Compound, System, Theory, Remark, Energy relative to N on the surface [eV]
N occupying an interstitial site under the Al-terminated (110) surface of gamma-TiAl, "indices of the four-atom cell, the most weakly bound atom of an adsorbed layer of 4.4 N atoms/nm² (3 per cell), with the others left on the surface, most stable site 2.15 to 5 Å deep", BEEF-vdW on rescaled rev-vdW-DF2 geometries, the same calculation in rev-vdW-DF2 missed its lab check on pure metals, -0.84
subsurface N_i beneath Si/Ti-terminated Ti5Si3(0001), "least tightly bound of 2 adsorbed N per cell (4.2 per nm²), incorporated at its most favorable site up to 2.15 Å into the slab, with the others kept on the surface", RPBE on rescaled rev-vdW-DF2 geometries, "the same calculation in rev-vdW-DF2 missed its lab check on pure metals; reference state: metastable, as a structure with one of the layer's atoms under the surface lies lower", -2.25
interstitially dissolved nitrogen just under the stepped (211) face of iridium, "least tightly bound of 7 adsorbed N per cell (9.6 per nm²), incorporated at its most favorable site up to 2.15 Å into the slab, with the others kept on the surface", rev-vdW-DF2, "this method missed its lab check on pure metals; reference state: metastable, as a structure with two adatoms bonded lies lower", 1.13
nitrogen interstitial in the subsurface region of Cu(111), "least tightly bound of 5 adsorbed N per cell (9.9 per nm²), incorporated at its most favorable site up to 2.15 Å into the slab, with the others kept on the surface", BEEF-vdW on rescaled rev-vdW-DF2 geometries, "the same calculation in rev-vdW-DF2 missed its lab check on pure metals; the layer reconstructs the surface, and other reconstructions may be lower; metastable, as a structure with a displaced host atom lies over 1 eV lower; reference state: metastable, as a structure with two adatoms bonded lies lower", -0.89